DFT results

At the r²SCAN level, an O atom (bonded to 3 Ga; 2.44 Å from the defect) at an O vacancy holding two H (charge +2; as one H on metal and a hydroxyl; the missing O was bonded to 4 Ga; nearest metals Ga at 1.8 Å, Ga at 2.0 Å, Ga at 2.2 Å, Ga at 2.2 Å and Ga at 3.3 Å) in amorphous InGaO_x (In/Ga = 1/2) (remark: not checked against measurements; a learned potential made the glass; without the cell's charged background, about 0.2 eV higher per unit of positive charge; with the core hole its sign may differ) shows an initial-state chemical shift of the O 1s binding energy from its mean in the defect-free film of -0.07 eV and an initial-state contribution to the O 1s binding energy shift, referenced to the same atom with no defect present of 0.57 eV.
According to r²SCAN, an O atom (bonded to 2 In and 1 Ga; 3.00 Å from the defect) at an O vacancy (charge +2; the missing O was bonded to 3 In; nearest metals In at 1.9 Å, In at 2.2 Å, In at 2.6 Å, In at 3.5 Å and In at 3.7 Å) in In-Ga-Zn oxide (amorphous, 10:1:1 metal atomic ratio) (remark: not checked against measurements; a learned potential made the glass; the structure isn't a minimum in HSE06; includes a lasting rearrangement of the glass; without the cell's charged background, about 0.2 eV higher per unit of positive charge; with the core hole its sign may differ) has an initial-state chemical shift of the O 1s binding energy from its mean in the defect-free film of -0.23 eV and an initial-state contribution to the O 1s binding energy shift, referenced to the same atom with no defect present of 0.26 eV.
At the r²SCAN level, an O atom (bonded to 3 Ga; to 1 In and 3 Ga without the defect; 2.79 Å from the defect) at an O vacancy (charge +2; the missing O was bonded to 1 In, 1 Ga and 1 Zn; nearest metals Ga at 2.3 Å, In at 2.5 Å, Zn at 2.7 Å, Ga at 2.7 Å and Ga at 3.2 Å) in InGaZnO<sub>4</sub> (amorphous) (remark: not checked against measurements; a learned potential made the glass; without the cell's charged background, about 0.2 eV higher per unit of positive charge; with the core hole its sign may differ) shows an initial-state chemical shift of the O 1s binding energy from its mean in the defect-free film of 0.42 eV and an initial-state contribution to the O 1s binding energy shift, referenced to the same atom with no defect present of 0.23 eV.
At the r²SCAN level, an O atom (bonded to 2 In and 2 Zn; 2.68 Å from the defect) at an O vacancy holding one H (charge -1; as H on metal; the missing O was bonded to 3 In and 1 Zn; nearest metals In at 1.7 Å, In at 2.1 Å, In at 2.5 Å, In at 2.7 Å and Zn at 3.7 Å) in In-Ga-Zn oxide (amorphous, 3:1:2 metal atomic ratio) (remark: not checked against measurements; a learned potential made the glass; it may ionize in a larger cell; metals trap two of the electrons, and in HSE06 such forms are almost never as stable as charge +1; without the cell's charged background, about 0.2 eV higher per unit of positive charge; with the core hole its sign may differ) shows an initial-state chemical shift of the O 1s binding energy from its mean in the defect-free film of 0.26 eV and an initial-state contribution to the O 1s binding energy shift, referenced to the same atom with no defect present of 0.20 eV.
According to r²SCAN, an O atom (bonded to 4 Zn; 2.48 Å from the defect) at an O vacancy holding two H (charge +2; as one H on metal and a hydroxyl; the missing O was bonded to 1 In, 1 Ga and 2 Zn; nearest metals Ga at 1.7 Å, Zn at 2.1 Å, Zn at 2.3 Å, In at 2.8 Å and Ga at 3.5 Å) in In-Ga-Zn oxide (amorphous, 1:3:2 metal atomic ratio) (remark: not checked against measurements; a learned potential made the glass; without the cell's charged background, about 0.2 eV higher per unit of positive charge; with the core hole its sign may differ) has an initial-state chemical shift of the O 1s binding energy from its mean in the defect-free film of -0.06 eV and an initial-state contribution to the O 1s binding energy shift, referenced to the same atom with no defect present of 0.60 eV.
According to r²SCAN, an O atom (bonded to 1 In and 2 Ga; 3.22 Å from the defect) at an O vacancy (charge 0; the missing O was bonded to 1 In and 2 Ga; nearest metals In at 1.5 Å, Ga at 1.8 Å, Ga at 2.5 Å, Ga at 3.4 Å and Ga at 3.7 Å) in amorphous InGaO_x (In/Ga = 1/5) (remark: not checked against measurements; a learned potential made the glass; with the core hole its sign may differ) has an initial-state chemical shift of the O 1s binding energy from its mean in the defect-free film of -0.15 eV and an initial-state contribution to the O 1s binding energy shift, referenced to the same atom with no defect present of -0.16 eV.
At the r²SCAN level, an O atom (bonded to 4 In; 3.02 Å from the defect) at an O vacancy (charge 0; the missing O was bonded to 3 In; nearest metals In at 1.5 Å, In at 1.8 Å, In at 3.0 Å, In at 3.6 Å and In at 3.7 Å) in In<sub>2</sub>O<sub>3</sub> (amorphous) (remark: not checked against measurements; a learned potential made the glass; with the core hole its sign may differ) shows an initial-state chemical shift of the O 1s binding energy from its mean in the defect-free film of -0.08 eV and an initial-state contribution to the O 1s binding energy shift, referenced to the same atom with no defect present of -0.04 eV.
According to r²SCAN, an O atom (bonded to 3 Ga; 2.70 Å from the defect) at an O vacancy (charge 0; the missing O was bonded to 3 Ga; nearest metals Ga at 1.3 Å, Ga at 1.8 Å, Ga at 1.9 Å, Ga at 3.2 Å and Ga at 3.4 Å) in Ga<sub>2</sub>O<sub>3</sub> (amorphous) (remark: not checked against measurements; a learned potential made the glass; includes a lasting rearrangement of the glass; with the core hole its sign may differ) has an initial-state chemical shift of the O 1s binding energy from its mean in the defect-free film of 0.36 eV and an initial-state contribution to the O 1s binding energy shift, referenced to the same atom with no defect present of 0.02 eV.